TASK gives barium lithium orthosilicate in I-42m (-2% isotropic strain within the (100) plane) (remark: doubtful) a conduction-band effective mass of 1.42 m0.
HSE06 predicts that Mg5S3Se2 in Immm (remark: doubtful) has a conduction-band effective mass of 0.31 m0.
rev-vdW-DF2 gives carbon monoxide in Pnma a conduction-band effective mass of 1.51 m0.
N12 gives YGeTaO6 in P312 (-3% isotropic strain within the (0001) plane) (remark: doubtful) a conduction-band effective mass of 0.84 m0.
mBJ gives InAl5Sb6 in Pm (+1% isotropic strain within the (001) plane) (remark: doubtful: the result may have an error that comes from the set-up or the analysis) a conduction-band effective mass of 0.19 m0.
optB88-vdW predicts that Al2Se3S2 in Cm (-2% axial strain in the [010] direction) has a conduction-band effective mass of 0.61 m0.
HSE06 predicts that KYS2 in R-3m (on the lattice of KLaS2) has a conduction-band effective mass of 0.67 m0.
r²SCAN predicts that Sc2InGaO6 in R3 (+1.5% strain along the [11-20] axis, no transverse cell relaxation) has a conduction-band effective mass of 0.43 m0.
AM05 predicts that CsNa2TaSe4 in I-42m has a conduction-band effective mass of 0.88 m0.
GLLB-SC gives K4Pt2Te3Se in Cm (remark: doubtful) a conduction-band effective mass of 0.45 m0.
GLLB-SC gives silicon(IV) oxide in Cc ([010], [001] shear strain component = +4.5%) a conduction-band effective mass of 0.61 m0. Measurements on SiO2 (amorphous) find an electron mass of 0.5 m_e (film, tunnelling effective mass, thermally grown thin oxide, Fowler-Nordheim tunnelling).
PBEsol predicts that Ga3Al2P4As in R3m (on the lattice of Ga3Al2P4Sb) (remark: doubtful) has a conduction-band effective mass of 0.10 m0.
rev-vdW-DF2 predicts that dehydroxylated pyrophyllite (Al2Si4O11) in P-1 has a conduction-band effective mass of 0.50 m0.
PBEsol gives Ga3Al2As2Sb3 in I-4m2 (remark: doubtful: the gap is so narrow that the bands may be inverted) a conduction-band effective mass of 0.03 m0.
PBEsol gives brookite titanium(IV) oxide ([001], [100] shear strain component = +3.6%) a conduction-band effective mass of 1.45 m0. When unstrained TiO2 (anatase, I41/amd) is measured, the electron mass is 1 m_e (single crystal).
r2SCAN+D3(BJ) predicts that C14H12Cl6Si2 in P-1 (under biaxial strain of +1.5% in the (001) plane, other dimensions fixed) (remark: doubtful) has a conduction-band effective mass of 2.84 m0.